Simulation summary

Compound; Symmetry; Functional; Mixing enthalpy with respect to I4̄ InGaB₂N₄ and I4̄ ScGaB₂N₄ [meV/atom]
ScInGa₂B₄N₈; C2, #5; DFT-PBEsol; 5.030